RuS₂ in P4₂/mnm, No. 136 by GAM -> enthalpy of formation 0.07 eV/atom; vs measured: RuS2 (Pa-3): formation enthalpy -47 kcal/mol (298 K)
MgGeAs₂ in I4̄2d, No. 122 by LDA -> enthalpy of formation -0.24 eV/atom
La₂GeMoO₈ in I4̄, No. 82, ε_biax = +2.4% in the (001) plane by r2SCAN -> out-of-plane strain normal to (001) -2.234 %
AgF₂ in P2₁/c, No. 14 by PBEsol -> shortest center-to-vertex distance in the Ag coordination polyhedron 2.074 Å, longest Ag bond length in the first coordination shell 2.088 Å
Hg₃K₃Rb₃Te₂Se in Imm2, No. 44, at p = 1 GPa by HSE06 -> calculated lowest direct bandgap 2.508 eV
WTa₂B₆ in R3̄m, No. 166 by PET-OMat-S (machine-learned potential) -> G_H 171.4 GPa, Young's modulus (Voigt–Reuss–Hill average) 430.1 GPa, single-crystal elastic constant C11 564.8 GPa, single-crystal elastic constant C12 137.7 GPa, single-crystal elastic constant C13 215.1 GPa, single-crystal elastic constant C33 381.0 GPa
GaSeS in Pmna, No. 53 by r2SCAN (remark: without LO-TO splitting) -> highest-frequency Γ mode without LO–TO splitting 411 1/cm
I3F in Cmc21 by r2SCAN+D4 -> CBM effective mass 0.42 m0
TaTiSi₂ in P2/m, No. 10 by PBEsol+DMFT -> highest long-lived on-site d-electron moment in the paramagnetic (PM) phase 0.168 Bohr magnetons, maximum equal-time d-shell moment 1.615 Bohr magnetons, mass enhancement factor 1.081
LiNaMoO4 in I-4 by r2SCAN+D3(BJ) -> wavenumber of the lowest-lying optical phonon at the Brillouin zone centre (negative if imaginary) 131.6 1/cm, average ε_∞ 2.531, orientationally averaged refractive index in the long-wavelength limit 1.591, birefringence (n_e − n_o) 0.035
SnGe₂Si₅ in P4̄2m, No. 111, under uniaxial strain of +2% in the [001] direction by r2SCAN -> average transverse strain -0.520 %
CuMgCsSe₂ in Cmme, No. 67 by r2SCAN -> enthalpy of formation -1.12 eV/atom
Ca₃SSe₂ in Immm, No. 71 by PBEsol (remark: doubtful) -> CBM effective mass 0.38 m0
ZnIrScY in F4̄3m, No. 216 by PBEsol -> Debye temperature Θ_D from the average sound velocity 248.6 K
SnAgNi in I4/mmm, No. 139 by MACE-MPA-0 (machine-learned potential) -> wavenumber of the lowest-lying optical phonon at the Brillouin zone centre (negative if imaginary) 63.94 1/cm
PbMnAg₂Te₄ in I4̄2m, No. 121 by WC -> calculated band gap E_g 0.00 eV